Computed values

r²SCAN, with a whole hole predicts that cubic perovskite BaMoO3 (element: O, hole: whole) (remark: may be 1 to 2 eV off in a magnet with no gap) has an energy of the first inflection in the oxygen K-edge XANES in the full core-hole (FCH) approximation of 530.0 eV, a photon energy of the first O K-edge NEXAFS peak (FCH) of 530.6 eV and an O K-edge XANES main peak position with a full core hole of 535.5 eV.